Simulation summary

At the HSE06+D3(BJ) level, the point defect Pb_In (site 3 of 3) in monoclinic In3GaSe4 [Cm, monoclinic] (1 in every 12 substituted) (remark: doubtful: it includes the strain energy of another functional's geometry) shows a ΔE_sub of 1.60 eV. At the HSE level, the (10-11) surface of RaSb2O6 [P-31m] (11.0 Å film) shows an electron affinity χ of 3.64 eV.